First-principles data

Y3Cu3Zn8 (space group Immm, no. 71) by r2SCAN → reflectance (450 nm) 53 %, reflectance (550 nm) 61 %, reflectance (633 nm) 70 %, reflectance (650 nm) 70 %
YSb4Te7 (space group P-3m1, no. 164) by r2SCAN+rVV10 → reflectance (450 nm) 60 %, reflectance (550 nm) 61 %, reflectance (633 nm) 59 %, reflectance (650 nm) 58 %